DFT results

According to HISS, regular As-As bond + O, near the Al2O3/In0.5Ga0.5As(001) interface, As-terminated (1.2 Å beneath the top (001) surface of In0.5Ga0.5As, As-terminated, in contact with Al2O3, interface 1) (remark: one site in one model; one charge is only metastable; the same calculation in HSE06 missed its lab check) has a +2/+1 CTL relative to the In0.5Ga0.5As VBM of -0.33 eV.